r2SCAN+rVV10 gives P21/m MoTe2(001) on Pm-3m Ca3BiN(110) (remark: this method failed a lab check: work of separation) a work of separation of 0.653 J/m².
r2SCAN+rVV10 gives an Au (111)/Os (10-11) junction a work of separation of 3.70 J/m², a shortest distance across of 2.69 Å and a contact potential of -0.230 eV.
r2SCAN+rVV10 gives an InS (100)/SrTiO3 (110) junction a work of separation of 0.773 J/m², a shortest distance across of 2.10 Å and an interface dipole of 0.989 eV.
r2SCAN+rVV10 gives a WP2 (010)/HfRu (100) junction a work of separation of 3.93 J/m², a shortest distance across of 2.53 Å and a contact potential of 0.698 eV.
r2SCAN+rVV10 gives a cubic GeTe (100)/CaS (100) junction a work of separation of 0.662 J/m², a shortest distance across of 2.96 Å and an interface dipole of 1.06 eV.
r2SCAN+rVV10 gives a NiB (110)/AlF3 (11-20) junction (remark: this method failed a lab check: work of separation) a work of separation of 0.453 J/m².
r2SCAN+rVV10 predicts that a PtTe (0001)/CoAl (111) junction, coincidence cell 3 has a work of separation of 2.06 J/m², a shortest distance across of 2.35 Å and a contact potential of 0.294 eV.
r2SCAN+rVV10 gives an InTe (111)/TlErS2 (0001) junction (remark: this method failed a lab check: work of separation) a work of separation of 0.326 J/m².